Computed values

crystal; space group; system; functional; result
TiLi2; P6/mmm; -; DFT-PBEsol; elastic Debye temperature 393.6 K
In3BiTe4; I4/mmm; -; PET-OMat-S (machine-learned potential); volume 32.8 Å³/atom
Ti4Ru3In; P4/mmm; -; DFT-PBEsol; volume 15.1 Å³/atom
LaMo2Si2C; P4/mmm; +2.4% uniaxial strain along [110], other dimensions held; DFT-HSE06; theoretical band gap 0.00 eV
CrSi2; Fddd; -; GAM; lowest optical phonon at the zone centre (negative if imaginary) 208.8 cm⁻¹
Ba2CaNbO6; C2/m; -4.5% uniaxial strain along [100], other dimensions held; LAK; density of states within about 0.2 eV of the Fermi level 0.933 states/eV per atom
ScGe2NbO6; Amm2; -; DFT-PBEsol; electron effective mass 0.98 m_e
Sr4BiAs; Cmcm; -; DFT (LDA); volume 33.5 Å³/atom